- TiGe3O8 (C2/m, no. 12): mBJ reciprocal of the direction-averaged inverse hole effective mass 1.661 m_0
- LaBiAl2O6 (I-42m, no. 121): CHGNet 0.3.0 (machine-learned potential) lowest zone-center optical phonon frequency (negative if imaginary) -104.0 cm⁻¹